First-principles data

NbAs (space group I41md), mode I cleavage on (001), NbAs prototype, cleavage through the 1.97 Å interlayer gap, complementary Nb and As terminations by r2SCAN → surface broken bond density Db 16.7 per nm², longitudinal elastic constant normal to the plane 238 GPa